Crystal	Symmetry	Case	Method	Mean nearest-neighbour (NN) spacing [Å]	Height difference between the highest and lowest nuclei in the film [Å]	Closest atom–atom distance [Å]
ordered Hf0.8Zr0.2N	Immm	(010) facet, 4.5-Å-thick slab	PBE	2.223	2.452	2.183
wurtzite ZnS	P6_3mc	(11-20) facet, 5.8-Å-thick slab	r2SCAN	2.271	4.018	2.241